Relaxed structures from a DFT study of S on C's site at the C core of the 90° Shockley partial in SiC (F-43m)

They can include metastable forms and reference structures, such as a clean host or a free molecule. Learned potentials proposed many of the starting structures, and made any amorphous part.

The defect in the dipole's cell (C287SSi288, charge +2), relaxed in r2SCAN:
576
Lattice="15.0888 -15.1411 0.0158 16.9147 15.1411 -0.0209 0 0 12.3218" pbc="T T T"
C 8.444 -7.877 0.014
C 15.645 -5.362 0.004
C 20.924 -5.388 0.006
Si 22.696 -4.806 0.021
Si 6.599 -4.691 0.009
Si 17.431 -4.737 0.002
C 22.747 -2.913 0.024
C 27.842 -2.913 0.009
C 6.524 -2.804 0.005
C 17.533 -2.845 0
Si 2.875 -2.194 0.01
Si 14.031 -2.196 0.001
C 2.617 -0.309 0.031
C 14.291 -0.313 0.002
Si 0.817 0.322 0.003
Si 6.051 0.36 0.015
C 16.275 2.212 -0.002
Si 18.068 2.846 -0.007
Si 12.821 2.898 -0.001
C 18.149 4.735 0
C 23.541 4.711 0.011
C 12.866 4.764 0.005
Si 14.625 5.378 0.002
Si 19.937 5.363 0
C 9.341 7.238 -0.003
C 14.634 7.257 0.006
C 19.964 7.256 0.001
Si 11.104 7.844 0.019
Si 16.397 7.89 -0.001
Si 21.749 7.897 0.005
C 11.081 9.712 0.047
C 16.361 9.777 -0.004
C 21.729 9.792 -0.004
Si 12.827 10.352 0.006
Si 18.125 10.411 -0.008
C 18.029 12.3 -0.016
Si 14.474 12.905 -0.017
Si 10.912 0.5 0.137
Si 24.521 -2.367 0.159
C 25.049 -0.525 0.613
Si 8.813 0.504 1.164
C 26.581 -0.489 1.317
C 9.409 -2.732 1.447
C 13.07 -12.931 1.544
Si 14.837 -12.292 1.549
C 14.748 -10.403 1.547
C 20.033 -10.37 1.529
Si 11.185 -9.756 1.549
Si 16.517 -9.77 1.546
C 11.142 -7.865 1.545
C 16.494 -7.885 1.544
C 21.776 -7.887 1.537
Si 18.263 -7.256 1.543
Si 23.546 -7.305 1.55
Si 12.946 -7.238 1.546
C 18.287 -5.375 1.543
C 7.549 -5.298 1.546
C 12.97 -5.345 1.546
Si 20.057 -4.772 1.546
Si 9.368 -4.656 1.506
Si 14.775 -4.725 1.545
C 20.129 -2.886 1.541
C 14.877 -2.834 1.547
Si 16.69 -2.205 1.539
Si 11.337 -2.149 1.525
C 22.114 -0.425 1.494
C 16.932 -0.317 1.525
Si 18.748 0.308 1.497
Si 30.186 0.311 1.511
C 3.264 2.227 1.532
C 13.646 2.22 1.54
C 18.959 2.199 1.528
C 8.449 2.317 1.465
Si 20.774 2.818 1.532
Si 4.987 2.901 1.515
Si 10.199 2.944 1.524
Si 15.419 2.851 1.54
Si 26.602 2.872 1.529
C 15.493 4.738 1.542
C 20.841 4.712 1.541
C 26.276 4.709 1.533
C 10.22 4.793 1.538
Si 6.699 5.396 1.507
Si 11.988 5.378 1.544
Si 17.267 5.372 1.54
C 17.288 7.261 1.54
C 22.666 7.253 1.548
Si 13.746 7.872 1.547
Si 19.065 7.896 1.539
C 13.712 9.751 1.549
C 19.039 9.789 1.535
Si 15.462 10.395 1.536
Si 20.818 10.435 1.534
C 15.37 12.283 1.524
Si 17.111 12.93 1.523
C 16.89 14.822 1.518
Si 7.544 -7.223 1.557
C 23.541 -5.454 1.56
Si 25.292 -4.858 1.626
C 3.823 -2.812 1.554
Si 21.892 -2.328 1.554
Si 26.967 -2.336 1.558
Si 5.61 -2.143 1.567
C 5.337 -0.258 1.612
C 11.755 -0.3 1.588
Si 3.484 0.343 1.563
Si 13.497 0.329 1.558
Si 22.633 5.343 1.566
C 11.989 7.242 1.556
C 25.263 -3.007 1.717
S 24.438 2.087 1.651
Si 23.842 -0.078 1.925
C 9.092 -0.278 2.891
Si 8.601 -2.103 3.02
C 29.28 -0.333 3.01
Si 21.307 0.249 3.038
Si 27.418 0.259 2.963
Si 7.58 2.944 3.014
C 7.581 4.798 3.042
C 15.723 -12.926 3.089
Si 17.475 -12.287 3.092
C 12.068 -10.412 3.089
C 17.4 -10.404 3.086
Si 13.857 -9.772 3.089
Si 19.155 -9.765 3.08
C 8.442 -7.883 3.094
C 13.83 -7.881 3.085
C 19.132 -7.893 3.082
Si 15.615 -7.253 3.085
Si 20.895 -7.285 3.08
Si 10.242 -7.219 3.085
C 15.645 -5.365 3.084
C 20.898 -5.426 3.086
C 10.257 -5.3 3.07
Si 22.663 -4.871 3.095
Si 12.083 -4.699 3.086
Si 17.429 -4.739 3.083
Si 6.651 -4.632 3.092
C 22.664 -3.039 3.094
C 27.847 -2.901 3.103
C 12.163 -2.804 3.095
C 17.528 -2.85 3.081
C 6.645 -2.67 3.09
Si 2.867 -2.197 3.088
Si 14.021 -2.19 3.09
Si 19.311 -2.235 3.081
C 2.625 -0.307 3.086
C 14.294 -0.307 3.111
C 19.53 -0.339 3.06
Si 0.829 0.323 3.07
Si 10.863 0.346 3.09
Si 16.097 0.323 3.085
C 11.014 2.236 3.059
C 16.282 2.212 3.077
C 21.634 2.153 3.108
C 27.292 2.175 3.077
C 5.824 2.349 3.067
Si 18.074 2.844 3.073
Si 29.095 2.832 3.076
Si 12.787 2.854 3.075
C 12.845 4.734 3.083
C 18.155 4.736 3.078
C 23.536 4.696 3.139
Si 25.363 5.345 3.1
Si 9.343 5.394 3.073
Si 14.614 5.363 3.081
Si 19.943 5.367 3.084
C 9.339 7.248 3.083
C 14.627 7.246 3.085
C 19.974 7.267 3.079
Si 11.108 7.839 3.103
Si 16.392 7.884 3.08
Si 21.764 7.915 3.084
C 11.092 9.694 3.132
C 16.358 9.772 3.076
C 21.761 9.831 3.074
Si 12.827 10.354 3.096
Si 18.122 10.409 3.073
C 18.024 12.297 3.064
Si 14.469 12.914 3.056
Si 6.015 0.5 3.214
Si 24.355 -2.419 3.284
Si 23.403 2.83 3.393
C 23.815 -0.547 3.773
Si 8.107 0.509 4.25
C 22.286 -0.519 4.412
C 26.728 -0.373 4.544
C 8.439 2.318 4.548
C 13.058 -12.938 4.632
Si 14.83 -12.298 4.632
C 14.743 -10.408 4.629
C 20.032 -10.366 4.63
Si 11.163 -9.771 4.631
Si 16.514 -9.773 4.628
C 11.142 -7.87 4.621
C 16.491 -7.888 4.626
C 21.779 -7.885 4.621
Si 18.261 -7.259 4.623
Si 23.547 -7.294 4.639
Si 7.543 -7.222 4.638
Si 12.942 -7.243 4.625
C 12.972 -5.351 4.621
C 18.284 -5.379 4.624
C 23.545 -5.436 4.647
C 7.549 -5.299 4.631
Si 20.055 -4.778 4.624
Si 9.365 -4.658 4.622
Si 14.775 -4.729 4.624
C 20.126 -2.901 4.622
C 3.806 -2.831 4.622
C 14.882 -2.841 4.624
C 9.402 -2.734 4.618
Si 21.891 -2.351 4.62
Si 26.963 -2.277 4.634
Si 16.69 -2.207 4.622
Si 5.575 -2.144 4.627
C 16.931 -0.32 4.622
Si 3.421 0.335 4.646
Si 13.432 0.34 4.647
Si 18.724 0.311 4.608
Si 30.163 0.308 4.573
C 3.258 2.227 4.622
C 13.634 2.221 4.62
C 18.933 2.203 4.62
Si 15.416 2.848 4.617
Si 20.735 2.826 4.642
Si 26.35 2.823 4.644
Si 4.983 2.907 4.62
Si 10.194 2.899 4.597
C 15.49 4.735 4.62
C 20.832 4.724 4.629
C 26.283 4.715 4.622
C 10.216 4.765 4.608
Si 6.701 5.395 4.593
Si 11.982 5.367 4.626
Si 17.266 5.368 4.619
C 11.987 7.233 4.639
C 17.286 7.257 4.619
C 22.66 7.271 4.631
Si 13.746 7.866 4.627
Si 19.063 7.892 4.619
C 13.715 9.743 4.628
C 19.034 9.782 4.612
Si 15.461 10.396 4.616
Si 20.812 10.426 4.612
C 15.368 12.288 4.602
Si 17.112 12.931 4.601
C 16.891 14.825 4.583
Si 25.304 -4.846 4.69
Si 11.294 -2.152 4.65
C 5.163 -0.284 4.681
C 11.574 -0.27 4.693
Si 22.629 5.372 4.667
C 25.284 -2.988 4.752
C 24.552 2.14 4.761
Si 24.989 0.243 4.968
C 7.825 -0.286 5.96
C 10.271 -5.327 6.149
Si 8.319 -2.136 6.092
C 19.626 -0.34 6.104
C 29.359 -0.337 6.125
Si 21.494 0.251 6.059
Si 27.571 0.262 6.083
C 21.682 2.156 6.138
C 5.876 2.254 6.143
Si 7.59 2.931 6.101
C 7.581 4.787 6.127
Si 9.345 5.382 6.148
C 18.029 12.3 6.145
Si 14.472 12.906 6.144
C 15.717 -12.927 6.172
Si 17.468 -12.286 6.173
C 12.058 -10.413 6.169
C 17.399 -10.399 6.168
Si 13.846 -9.775 6.17
Si 19.153 -9.745 6.162
C 8.442 -7.878 6.176
C 13.825 -7.882 6.166
C 19.138 -7.872 6.163
Si 15.612 -7.254 6.166
Si 20.907 -7.261 6.162
Si 10.244 -7.234 6.164
C 15.644 -5.364 6.166
C 20.926 -5.386 6.167
Si 22.698 -4.799 6.185
Si 6.599 -4.69 6.171
Si 12.091 -4.712 6.161
Si 17.43 -4.737 6.164
C 22.75 -2.908 6.186
C 27.844 -2.915 6.169
C 6.524 -2.803 6.165
C 12.193 -2.823 6.16
C 17.533 -2.846 6.162
Si 2.874 -2.194 6.171
Si 14.029 -2.197 6.163
Si 19.327 -2.228 6.156
C 2.616 -0.308 6.192
C 14.29 -0.314 6.164
Si 0.815 0.321 6.165
Si 16.083 0.323 6.153
Si 6.052 0.36 6.176
C 16.271 2.212 6.159
C 27.269 2.16 6.161
C 11.071 2.345 6.152
Si 18.062 2.846 6.159
Si 29.055 2.834 6.155
Si 12.821 2.898 6.16
C 18.147 4.736 6.161
C 23.545 4.687 6.19
C 12.866 4.763 6.166
Si 25.352 5.343 6.168
Si 14.625 5.378 6.163
Si 19.936 5.364 6.168
C 9.341 7.238 6.159
C 14.634 7.257 6.167
C 19.962 7.258 6.162
Si 11.105 7.844 6.182
Si 16.396 7.89 6.16
Si 21.747 7.901 6.169
C 11.083 9.709 6.212
C 16.361 9.777 6.157
C 21.728 9.795 6.156
Si 12.828 10.352 6.168
Si 18.125 10.412 6.153
Si 24.518 -2.337 6.338
Si 10.912 0.5 6.298
Si 23.53 2.764 6.257
C 25.053 -0.505 6.77
Si 8.813 0.504 7.325
C 26.587 -0.492 7.477
C 9.409 -2.732 7.608
C 8.449 2.317 7.626
C 13.055 -12.934 7.705
Si 14.824 -12.294 7.709
C 14.743 -10.406 7.708
C 20.034 -10.369 7.69
Si 11.139 -9.797 7.71
Si 16.513 -9.771 7.707
C 11.131 -7.885 7.706
C 16.493 -7.885 7.705
C 21.777 -7.885 7.698
Si 18.264 -7.254 7.704
Si 23.547 -7.301 7.711
Si 7.543 -7.221 7.717
Si 12.934 -7.25 7.707
C 12.966 -5.352 7.707
C 18.291 -5.371 7.704
C 23.543 -5.45 7.721
C 7.549 -5.295 7.706
Si 20.064 -4.761 7.706
Si 9.367 -4.656 7.667
Si 14.772 -4.729 7.706
C 20.146 -2.873 7.701
C 3.823 -2.811 7.715
C 14.876 -2.836 7.708
Si 21.917 -2.283 7.716
Si 26.965 -2.332 7.717
Si 11.337 -2.15 7.686
Si 16.69 -2.206 7.7
Si 5.61 -2.142 7.728
C 22.167 -0.387 7.652
C 11.755 -0.3 7.749
C 16.931 -0.318 7.687
Si 3.484 0.343 7.723
Si 13.496 0.328 7.719
Si 18.749 0.309 7.66
Si 30.176 0.312 7.672
C 3.266 2.227 7.693
C 13.644 2.219 7.701
C 18.952 2.2 7.688
Si 26.277 2.735 7.709
Si 20.776 2.81 7.693
Si 4.988 2.902 7.676
Si 10.2 2.944 7.685
Si 15.416 2.851 7.701
C 15.491 4.738 7.703
C 20.84 4.713 7.702
C 26.245 4.669 7.697
C 10.22 4.793 7.699
Si 22.642 5.344 7.724
Si 6.7 5.398 7.668
Si 11.988 5.377 7.705
Si 17.265 5.373 7.701
C 11.989 7.241 7.718
C 17.287 7.262 7.701
C 22.664 7.259 7.708
Si 13.746 7.872 7.708
Si 19.064 7.898 7.7
C 13.713 9.752 7.711
C 19.038 9.791 7.696
Si 15.462 10.396 7.698
Si 20.817 10.438 7.695
C 15.369 12.283 7.685
Si 17.109 12.931 7.684
C 16.885 14.822 7.679
Si 25.291 -4.847 7.788
C 5.337 -0.258 7.773
C 24.386 2.102 7.813
C 25.263 -2.998 7.878
Si 23.911 0.222 8.03
C 9.092 -0.278 9.052
Si 27.403 0.265 9.125
C 15.724 -12.926 9.245
C 12.056 -10.42 9.247
C 17.4 -10.403 9.246
Si 13.845 -9.778 9.246
Si 19.155 -9.763 9.24
C 13.826 -7.886 9.245
C 19.134 -7.89 9.243
Si 15.612 -7.255 9.245
Si 20.897 -7.28 9.24
Si 10.24 -7.223 9.241
C 15.646 -5.366 9.244
C 20.903 -5.42 9.246
C 10.257 -5.301 9.23
Si 12.082 -4.701 9.246
Si 17.43 -4.738 9.243
C 17.532 -2.849 9.241
Si 2.867 -2.196 9.249
Si 19.318 -2.229 9.237
Si 8.601 -2.102 9.18
C 2.624 -0.307 9.247
C 19.541 -0.337 9.217
C 29.274 -0.333 9.174
Si 0.828 0.323 9.229
Si 16.096 0.323 9.246
Si 21.328 0.263 9.176
C 11.014 2.236 9.22
C 16.279 2.212 9.238
C 27.247 2.166 9.222
C 5.825 2.35 9.228
Si 18.07 2.844 9.23
Si 29.045 2.824 9.215
Si 7.58 2.945 9.174
Si 12.786 2.854 9.237
C 12.845 4.734 9.245
C 18.153 4.737 9.238
C 7.582 4.799 9.202
Si 25.353 5.341 9.238
Si 9.344 5.394 9.234
Si 14.614 5.364 9.243
Si 19.942 5.368 9.237
C 9.339 7.249 9.243
C 14.627 7.246 9.246
C 19.973 7.269 9.239
Si 16.392 7.885 9.242
Si 21.763 7.92 9.239
C 16.358 9.772 9.238
C 21.76 9.835 9.234
Si 18.122 10.409 9.234
C 18.024 12.297 9.225
Si 14.466 12.916 9.217
Si 17.475 -12.287 9.25
C 8.442 -7.88 9.254
Si 22.667 -4.856 9.252
Si 6.651 -4.631 9.252
C 22.673 -3.025 9.25
C 27.846 -2.899 9.265
C 12.163 -2.805 9.256
C 6.645 -2.669 9.251
Si 14.02 -2.19 9.25
C 14.293 -0.308 9.272
Si 10.863 0.346 9.251
C 21.649 2.157 9.251
Si 23.516 2.77 9.305
C 23.541 4.69 9.282
Si 11.108 7.841 9.263
C 11.092 9.696 9.29
Si 12.826 10.356 9.256
Si 24.353 -2.36 9.425
Si 6.016 0.5 9.375
C 23.836 -0.52 9.891
Si 8.107 0.509 10.41
C 22.299 -0.508 10.564
C 26.724 -0.37 10.718
Si 30.163 0.308 10.728
C 8.439 2.318 10.709
C 16.89 14.825 10.744
C 13.06 -12.937 10.77
Si 14.831 -12.297 10.781
C 14.744 -10.408 10.786
C 20.032 -10.366 10.79
Si 11.164 -9.769 10.783
Si 16.515 -9.773 10.786
C 11.143 -7.869 10.782
C 16.492 -7.887 10.785
C 21.779 -7.884 10.781
Si 18.262 -7.258 10.782
Si 23.547 -7.292 10.798
Si 7.543 -7.22 10.792
Si 12.943 -7.242 10.783
C 18.286 -5.377 10.784
C 23.544 -5.434 10.805
C 7.549 -5.298 10.792
C 12.972 -5.35 10.781
Si 20.058 -4.775 10.783
Si 25.301 -4.84 10.842
Si 9.365 -4.657 10.781
Si 14.776 -4.728 10.783
C 20.131 -2.897 10.782
C 3.806 -2.831 10.783
C 14.883 -2.84 10.784
C 9.402 -2.734 10.779
Si 21.899 -2.342 10.77
Si 26.96 -2.276 10.795
Si 11.294 -2.152 10.81
Si 16.692 -2.206 10.78
Si 5.575 -2.144 10.788
C 5.163 -0.284 10.842
C 16.934 -0.319 10.781
Si 3.421 0.335 10.806
Si 13.432 0.34 10.808
Si 18.729 0.311 10.76
C 3.258 2.228 10.781
C 13.634 2.221 10.781
C 18.935 2.204 10.774
Si 15.416 2.848 10.778
Si 20.737 2.827 10.757
Si 26.353 2.826 10.778
Si 4.983 2.907 10.779
Si 10.194 2.899 10.758
C 15.49 4.736 10.782
C 20.832 4.725 10.783
C 26.285 4.718 10.776
C 10.216 4.765 10.769
Si 6.701 5.395 10.753
Si 11.982 5.367 10.787
Si 17.266 5.368 10.779
Si 22.626 5.377 10.782
C 11.987 7.234 10.799
C 17.287 7.257 10.781
C 22.66 7.274 10.785
Si 13.745 7.866 10.788
Si 19.063 7.892 10.779
C 13.715 9.744 10.79
C 19.035 9.782 10.774
Si 15.461 10.396 10.777
Si 20.812 10.426 10.773
C 15.368 12.288 10.763
Si 17.111 12.932 10.762
C 25.279 -2.982 10.896
C 11.574 -0.269 10.854
C 24.56 2.146 10.876
Si 24.975 0.245 11.108
C 7.825 -0.286 12.12
Si 21.496 0.239 12.192
Si 27.581 0.256 12.244
Si 23.419 2.853 12.156
C 15.717 -12.926 12.328
Si 17.468 -12.285 12.331
C 12.073 -10.404 12.327
C 17.4 -10.398 12.328
Si 13.86 -9.767 12.327
Si 19.153 -9.746 12.322
C 13.83 -7.876 12.326
C 19.138 -7.873 12.324
Si 15.616 -7.251 12.326
Si 20.907 -7.264 12.322
Si 10.248 -7.227 12.32
C 10.272 -5.324 12.31
Si 12.093 -4.71 12.321
C 12.194 -2.822 12.321
Si 19.326 -2.23 12.311
Si 8.319 -2.136 12.253
C 19.629 -0.339 12.262
C 29.363 -0.337 12.288
Si 16.086 0.323 12.312
C 21.666 2.156 12.283
C 27.321 2.173 12.297
C 5.875 2.254 12.304
C 11.071 2.345 12.314
Si 29.109 2.845 12.293
Si 7.589 2.931 12.262
C 7.58 4.787 12.288
Si 9.345 5.381 12.308
Si 25.365 5.354 12.305
